DFT results

With r2SCAN, we obtain for orthorhombic TlCuZrS3 in Cmcm an average volume per atom of 21.7 Å3/atom.
Calculations on a (110)-oriented orthorhombic Hf2Sb3Te surface in Pnnm with r²SCAN+rVV10 yield an E_vac − E_F of 4.48 eV.